Computed values

We ran SG4 on Ag5Ga2 in P-1, no. 2 and found that its density of states within about 0.2 eV of the Fermi level is 0.269 states/eV per atom.